Simulation summary

DFT-PBEsol predicts that VCrKO₆ (space group #2) has a crystal density of 3.08 g/cm^3. DFT-HSE06 gives BiLuCl₆ (space group #11) a calculated energy gap of 4.54 eV. DFT-r2SCAN predicts that Na2WO4 (space group Fddd) has a crystal density of 4.62 g/cm^3, an E_hull (compound itself excluded from the hull) of 46 meV/atom and an atomisation energy per atom of 5.36 eV atom⁻¹. r2SCAN+U predicts that VCoLiF₇ (space group #2) (element: Li) has a mean binding energy of lithium in the compound of 5.11 eV atom⁻¹, a mean deinsertion voltage from the starting composition to the Li-free host of 5.11 V, a ΔV/V0 on Li insertion (V0 = volume of the Li-free host) of 0.5 %, an energy of the fully Li-extracted structure relative to competing phases of 63 meV/atom and a V_avg for complete Li removal of 5.11 V. When Pb2TeO5 (C2/c) is measured, the density is 8.806 g/cm³ (ottoite, calculated from X-ray cell). DFT-r2SCAN gives Pb2TeO5 (space group C2/c) a crystal density of 8.70 g/cm^3 and an atomisation energy per atom of 4.02 eV atom⁻¹. DFT-HSE06 predicts that silicon(IV) sulfide (space group #92) has a calculated Eg^dir of 3.87 eV. r2SCAN+U gives Fr3Ni2Cl7 (space group Cmmm) a maximum local magnetic moment of 1.67 Bohr magnetons, a μ0M of 0.00 T and an energy change from FM to the most stable non-FM ordering of -3 meV per magnetic atom. DFT-HSE06 gives Cs2MnPdCl6 (space group R-3m) an Eg (HSE06) of 2.12 eV. r2SCAN+rVV10 predicts that SnPd₃BaP₂ (space group #166) (without spin polarization) has a calculated energy gap of 0.00 eV. DFT-PBE gives cubic Laves phase Mg₂Nd a K0 of 39 GPa. DFT-r2SCAN gives Mn₄RbO₈ (space group #12) (remark: the magnetic order is undecided) a total magnetic moment per atom of 0.00 μB per atom. PBEsol+DMFT at 600 K gives molybdenum oxide dichloride (space group #12) (double counting: following, kelvin: 600) a relative DMFT spectral weight of the magnetic ions at the poorer gap edge (taken as 0 for no gap or a gap set by a wide band) of 0.0 %. r2SCAN+U gives Cr₄La₄O₁₁ (space group #6) a maximum local magnetic moment of 2.62 Bohr magnetons, a μ0M of 0.00 T and an energy change from FM to the most stable non-FM ordering of -146 meV per magnetic atom. DFT-HSE06 predicts that MgZnPo2 (space group I-42d) has a calculated Eg^dir of 1.14 eV. DFT-HSE06 gives K2S2O7 (space group P1) a calculated Eg^dir of 7.32 eV. DFT-PBE gives Ga₄Y₃ (space group #71) an E_f of -0.67 eV atom⁻¹. r2SCAN+rVV10 predicts that Rb2LiAlF6 (space group Fm-3m) has a crystal density of 4.11 g/cm^3, an E_hull (compound itself excluded from the hull) of 17 meV/atom and an atomisation energy per atom of 4.74 eV atom⁻¹. DFT-r2SCAN gives TaYKRbO₅ (space group #129) a total magnetic moment per atom of 0.00 μB per atom. DFT-PBE gives PdK₂Te (space group #194) a crystal density of 4.17 g/cm^3, an atomisation energy per atom of 2.52 eV atom⁻¹ and a N(EF) of 0.04 per eV per atom. DFT-r2SCAN predicts that Sc₂YCeO₆ (space group #31) (remark: the magnetic order is undecided) has a maximum local magnetic moment of 0.91 Bohr magnetons, a μ0M of 0.00 T and an energy change from FM to the most stable non-FM ordering of 0.0 meV per magnetic atom. DFT-r2SCAN gives Ta2Ni7Ga3 (space group P-3m1) an E_f of -0.30 eV atom⁻¹. DFT-r2SCAN gives Ca3Tl (space group Fm-3m) an E_f of -0.21 eV atom⁻¹. DFT-r2SCAN gives Ba2Cu2O5 (space group Pmmm) (remark: the magnetic order is undecided) a maximum local magnetic moment of 0.17 Bohr magnetons, a μ0M of 0.06 T, an absolute value of the spin polarization at EF of 58 % and an energy change from FM to the most stable non-FM ordering of 2.9 meV per magnetic atom. r2SCAN+U predicts that WCsCl₄ (space group #63) has an E_f of -1.42 eV atom⁻¹.